Calculated properties

formula  symmetry  system  theory  electronic density of states near the Fermi level (within about 0.4 eV) [states/eV per atom]
orthorhombic Cu4La3P4  Immm  neutral V(La) center (14-fold site), 33-atom cell  r²SCAN  0.301